Computed values

With r2SCAN meta-GGA, we obtain for cubic Ru2MnAl (Fm-3m) a lightness (L*) of 80, a CIELAB a* of 1, a colour coordinate b* of -1 and a C* of 1.